CdZn$_3$Be$_4$Se$_8$ (space group P1); OFR2 (remark: doubtful: it includes the strain energy of another functional's geometry); alloy formation enthalpy from the Pna21 parent compounds BeZnSe$_2$ and BeCdSe$_2$: 6.375 meV/atom